DFT results

According to scalar-relativistic r2SCAN, an isolated pair of neutral In and Xe atoms (lowest electronic state found, spin-unrestricted) has an expectation value of S² at a separation of 0.35 Å of 0.75, an expectation value of S² at a separation of 0.4 Å of 0.75, an expectation value of S² at a separation of 0.45 Å of 0.75, an expectation value of S² at a separation of 0.5 Å of 0.76, an expectation value of S² at a separation of 0.6 Å of 1.91 and an expectation value of S² at a separation of 0.7 Å of 8.75.